Computed values

Formula, Space group, Method, Formation energy [eV/atom]
Zr₂VSe₄, "C2/m, no. 12", r²SCAN, -1.4
Lu₄AsS₃, "I4/mmm, no. 139", r²SCAN, -2.0